* clean NiSi(010) surface (indexed in Pnma with b as the shortest axis), surface Ni atom (bonded to 4 Si, and to Cl of the adsorbate; 0.1 Å above the adsorbate-free surface's top heavy atom) beside intact adsorbed WCl5, coverage 0.89 per nm²: r²SCAN on r²SCAN+rVV10 geometries (remark: the thin slab distorts; the surface is metastable, as it has a lower form; at best metastable, as a reacted form is lower) Bader charge of Ni (ground state) -0.32 e, Bader charge of Ni (with the core hole, counting its charge) 0.05 e
* an extra Ni atom in amorphous GeS2, charge +2, mean over cells' lowest sites: r2SCAN (remark: a learned potential made the glass; the guest binds to a flaw of the glass in some cells) Bader charge of Ni 0.42 e, net spin moment 0.0 μB
* silanol-terminated SiO2 (α-cristobalite, (101) face) with 4.9 single ≡Si–OH sites per nm², Ni atom (in CHNiO2; bonded to 2 O and C, and to 2 O of the surface) of the adsorbed product of the step O-Ni(C5H5)* + HCOOH → O-Ni(O2CH)* + CpH (earlier: NiCp2 binds at O-H and loses Cp as CpH), coverage 0.61 per nm²: r²SCAN on r²SCAN+rVV10 geometries (remark: the product may have lower forms; less sure, as electrons probably drifted into a level that the hole pulls down) Bader charge of Ni (with the core hole, counting its charge) 1.13 e, local spin moment of Ni (with the core hole) 0.55 μB, adsorbate's gain of Bader electrons with the core hole (which overstates the charge transfer) 0.70
* one additional Ni atom in an amorphous SiO2 network carrying one OH group per six Si atoms, charge 0, mean over cells: r2SCAN (remark: the glass is a bond-switching model) Bader charge of Ni (at the transition state of migration) 1.02 e, net spin moment (at the transition state of migration) 2 μB, distance from Ni to its nearest atom (at the transition state of migration) 1.50 Å, strain energy of the glass (at the transition state of migration) 6.71 eV
* Ni atom dissolved interstitially in amorphous La2Si2O7, charge +1, mean over cells: r2SCAN (remark: a learned potential made the glass) Bader charge of Ni (at the start of migration) 0.69 e, net spin moment (at the start of migration) 1 μB, distance from Ni to its nearest atom (at the start of migration) 1.85 Å, strain energy of the glass (at the start of migration) 0.97 eV
* TaN in P-62m, Ni migration by the vacancy mechanism, on Ta's site, paired with a vacancy of Ta: r2SCAN Bader charge of Ni (in the lowest state) 0.42 e, magnetic moment of Ni (in the lowest state) 1.07 μB, relaxation volume (in the lowest state) -5.6 Å³, shortest Ni-N distance (in the lowest state) 2.04 Å, shortest Ni-Ta distance (in the lowest state) 2.55 Å
* NbSi2 in P6_222, Ni diffusion via vacancies, on Si's site, paired with a vacancy of Si: r2SCAN Bader charge of Ni (in the lowest state) -0.30 e, magnetic moment of Ni (in the lowest state) 0 μB, relaxation volume (in the lowest state) -2.5 Å³, shortest Ni-Si distance (in the lowest state) 2.48 Å, shortest Ni-Nb distance (in the lowest state) 2.55 Å
* Ni atom dissolved interstitially in amorphous ZnSnO3, charge +2, mean over cells: r2SCAN (remark: a learned potential made the glass) Bader charge of Ni (at the transition state of migration) 1.17 e, net spin moment (at the transition state of migration) 2 μB, distance from Ni to its nearest atom (at the transition state of migration) 1.88 Å, strain energy of the glass (at the transition state of migration) 2.78 eV